Within r2SCAN+rVV10, SrZnC2N4 (Pnma, orthorhombic) is found to have a net magnetic moment μ of 0.00 μB per atom.

Within DFT (r2SCAN), K3La2AsS2 (R-3m) is found to have a net magnetic moment μ of 0.00 μB per atom.

Within rev-vdW-DF2, BaCaSbI (R3m) is found to have a net magnetic moment μ of 0.00 μB per atom.

Within HSE06+D3, Bi2Se2S (R-3m, rhombohedral) is found to have a net magnetic moment μ of 0.00 μB per atom.

Within revTPSS, AlFe (P213, cubic) is found to have a net magnetic moment μ of 0.93 μB per atom.

Within optB86b-vdW, BiAuKBr (C2/m, monoclinic) is found to have a net magnetic moment μ of 0.00 μB per atom.

Within DFT (r2SCAN), ScYO3 (P63cm, hexagonal) is found to have a net magnetic moment μ of 0.00 μB per atom.

PtLi2C2 (P-3m1, trigonal) was studied in hybrid DFT (HSE06), where its net magnetic moment μ equals 0.00 μB per atom.

ordered MgGa0.75Al0.25 (I4/mcm, tetragonal) was studied in DFT (r2SCAN), where its net magnetic moment μ equals 0.00 μB per atom.

InSr2Li3O4 (R3m, rhombohedral) was studied in DFT (r2SCAN), where its net magnetic moment μ equals 0.00 μB per atom.

LaBi3Ge3Se3S9 (R3c) was studied in DFT (r2SCAN), where its net magnetic moment μ equals 0.00 μB per atom.

AlMnGe (Imm2, orthorhombic) was studied in DFT (r2SCAN), where its net magnetic moment μ equals 0.00 μB per atom. Measurements on AlMnGe (Cu2Sb type, P4/nmm) find a saturation moment per atom of 0.567 μB.